{"formula": "GaVO4", "sg": "#12", "case": "holes", "xc": "HSE06 + SOC", "maximum power factor per unit relaxation time (PF/τ) at 300 K [×10¹⁰ W/(m K² s)]": 19, "maximum power factor per unit relaxation time (PF/τ) at 600 K [×10¹⁰ W/(m K² s)]": 36, "maximum power factor per unit relaxation time (PF/τ) at 900 K [×10¹⁰ W/(m K² s)]": 46}